According to r2SCAN+U, cupromolybdite (Cu3Mo2O9) has a mean Bader basin volume (Cu) of 9.9 Å³, a mean Bader basin volume (Mo) of 11.2 Å³ and a mean Bader basin volume (O) of 15.6 Å³.
According to r2SCAN, the Mössbauer signal from 119Sn nuclei in monoclinic CoZnSn (P21/m, No. 11) has an isomer shift against CaSnO3 or SnO2 (Sn) of 1.90 mm/s, a quadrupole splitting (Sn) of 1.61 mm/s, a field gradient Vzz (Sn) of -19.2 ×10²¹ V/m² and a field gradient's asymmetry (Sn) of 0.28.
According to r2SCAN, cubic TaMn (Pm-3m, No. 221) has a bulk modulus of 254 GPa.
At the r2SCAN level, orthorhombic Zr3AlGe5 (Amm2, No. 38) shows a states at the Fermi level per eV per atom of its element (Zr 4d) of 0.44, a states at the Fermi level per eV per atom of its element (Al 3p) of 0.13, a states at the Fermi level per eV per atom of its element (Ge 4s) of 0.012 and a states at the Fermi level per eV per atom of its element (Ge 4p) of 0.12.
According to r2SCAN, PdCrPaO6 (P-31c) has an electrons per atom (filled shells, Pa 5f) of 1.6, a band centre from the valence band top (filled shells, Pa 5f) of -2.57 eV, an electrons per atom (filled shells, O 2p) of 4.7 and a band centre from the valence band top (filled shells, O 2p) of -3.34 eV.
According to r2SCAN+rVV10, monoclinic SnHF3 (P21/c, No. 14) has a mean Bader charge (Sn) of 1.62 e, a mean Bader charge (H) of 0.75 e and a mean Bader charge (F) of -0.79 e.
At the r2SCAN level, EuScIn6 (P4/mmm) shows a net moment of 0.00 μB/atom.
At the r2SCAN level, rhombohedral LiTl(BF4)2 (R-3, No. 148) shows a volume of 12.7 Å³/atom.